rev-vdW-DF2 gives substitutional As on the Se site (next to 3 Ti) in ordered Ti0.5Hf0.5Se2 (P-3m1, no. 164) (with 6.25% arsenic) a cell length a of 3.633 angstrom, a c lattice constant of 12.03 angstrom, a mean dopant–neighbour distance over the 3 closest atoms of 2.566 angstrom and a change in cell volume per atom of -0.829 %.
PBE predicts that a neutral La interstitial in LaTaO4 (Cmc21) (24-atom cell, from the pure elements) (remark: doubtful: it includes the strain energy of another functional's geometry) has a formation energy of 5.04 eV.
LDA gives a (100)-oriented surface of AlIn2As2Sb (Imm2, no. 44) (film 4.3 angstroms in thickness) an electron affinity (EA) of 4.01 eV.
PBE gives substitutional Si on the N site (site 1 of 3) in B2NP (Cm, no. 8) (substitution level 1/8) a substitutional energy of 1.88 eV.
PBE+D3(BJ) predicts that AsPI6 (R3) (remark: doubtful) has a volume of 35.2 Å³ per atom.
HSE06 predicts that substitutional N on the O site (site 1 of 2) in ZnMg2O3 (Immm, no. 71) (substitution level 1/15) has a calculated largest spacing between adjacent energy levels near the Fermi level of 2.787 eV, a calculated electronic gap between occupied and empty levels of 1.368 eV, a net magnetic moment of the simulation cell (spin only) of 1 μ_B and a largest single-site spin moment (m_max) of 0.448 μ_B.
r2SCAN+D3(BJ)-ATM predicts that a neutral Ga vacancy (site 2 of 3) in In2Ga3Sb5 (P1) (30-atom cell) (remark: doubtful) has a net magnetic moment of the simulation cell (spin only) of 1 μ_B and a largest single-site spin moment (m_max) of 0.115 μ_B.
LDA gives TlBaSiH (P3m1, no. 156) a calculated energy band gap of 0.19 eV.
PBE predicts that a (11-20)-oriented surface of Al2CaSi2 (P-3m1, no. 164) (film 8.3 angstroms in thickness) has an electron affinity (EA) of 3.26 eV.
LDA predicts that Zr substituting for Y in rock-salt YN (Fm-3m) (25% Zr) (remark: doubtful) has a net magnetic moment of the simulation cell (spin only) of 0.072 μ_B and a largest single-site spin moment (m_max) of 0.023 μ_B.
LDA gives a (111) slab of In2Pt (ca. 15 Å thick, outermost indium exchanged for tin) a density of states within about 0.2 eV of the Fermi energy of 0.460 states/eV per atom.
LDA predicts that the (11-20) surface of 2H-LiNbS2 (P63/mmc) (6.7 Å film) (remark: doubtful: it includes the strain energy of another functional's geometry) has a surface energy per unit area of 1.87 J/m².
PBEsol gives neutral antisite Y on the In sublattice in InY3N4 (Pmmm, no. 47) (32-atom cell, chemical potentials of the pure elements) a formation energy of -4.08 eV.
PBEsol predicts that a neutral Si vacancy defect (site 3 of 13) in GeSi13 (R3m, no. 160) (Si-rich case, periodic cell with 42 atoms) (remark: doubtful: it includes the strain energy of another functional's geometry) has a formation energy of 3.50 eV.
PBE+D3(BJ) gives TaTiTe4 (P-3m1, no. 164) a density of states within about 0.4 eV of the Fermi energy of 0.547 states/eV per atom.
r2SCAN+D3(BJ)-ATM predicts that a two-dimensional crystal of ZrHf2Se6 (P-31m, no. 162) (layer count 1) has a cleaving energy of 0.27 J/m².
PBE predicts that MoGeSi (I4mm, no. 107) has a density of states within about 0.2 eV of the Fermi energy of 0.138 states/eV per atom, a Hill shear modulus of 149.4 GPa, an isotropic Young's modulus in the Voigt–Reuss–Hill (VRH) scheme of 351.7 GPa, an elastic stiffness coefficient c11 of 337.7 GPa, an elastic stiffness coefficient c12 of 112.9 GPa and an elastic stiffness coefficient c13 of 86.13 GPa.
PET-OMat-S (machine-learned potential) gives Ta substituting for Zr in Zr2BC (R-3m) (1 in 14) a substitutional energy of -0.17 eV.
PBEsol gives Sc3LuS4 (Pm-3m, no. 221) (remark: doubtful: it includes the strain energy of another functional's geometry) a formation energy referenced to the Fm-3m phases of ScS and LuS of 5.658 meV atom⁻¹.
r2SCAN+rVV10 gives rhombohedral neodymium aluminum oxide a magnetic moment of 0.60 μB/atom.
LDA predicts that the (101) surface of CoNiSi4 (P4/mmm) (12.4 Å film) has a density of states within about 0.2 eV of the Fermi energy of 0.270 states/eV per atom.
PBE predicts that a (110) slab of CoCr (~9 Å thick ({100} of the parent cubic lattice), outermost Cr replaced by Mn) (remark: doubtful) has a density of states within about 0.2 eV of the Fermi energy of 1.189 states/eV per atom, a near-E_F spin polarization of -18.21 % and a largest single-site spin moment (m_max) of 2.932 μ_B.
PW91 predicts that the (0001) surface of ilmenite-type ZnTiO3 (R-3) (4.6 Å film) has an electron affinity (EA) of 3.31 eV.
HSE06@PBE gives the (11-20) surface of InAlN2 (P3m1) (10.0 Å film) an electron affinity (EA) of 4.08 eV.